First-principles data

Compound & Symmetry & Theory & Remark & Excess enthalpy over a mechanical mixture of C2/m Cd$_{5}$STe$_{4}$ and C2/m Cd$_{5}$SSe$_{4}$ [meV atom⁻¹] \\
\hline
Cd5STe3Se & Cm & PET-MAD-S 1.6 (machine-learned potential) & doubtful: the cell and its end members may not have kept one structure & 8.897 \\